First-principles data

Task: estimate the r2SCAN meta-GGA result for a substitutionally disordered alloy of AgInxBi1−xSe2 (x = 0.75) in R-3m.
Answer: formation energy from the elements -0.44 eV per atom

Task: estimate the r2SCAN+rVV10 with HSE06 band edges result for O_{S} in rocksalt SrS.
Answer: luminescence band width at 300 K for capture of an electron by the defect with charge +1 0.51 eV